Compound & System & Functional & Remark & ΔE$_{seg}$ for the lowest-energy segregation site, bulk TiN substitutional reference (negative = attractive) [eV] \\
\hline
O substituting for N at the Σ3 (111)[1-10] symmetric tilt grain boundary in rock-salt TiN & 1 solute atom per 0.70 nm² & DFT (r2SCAN) & not checked against measurements & -0.09 \\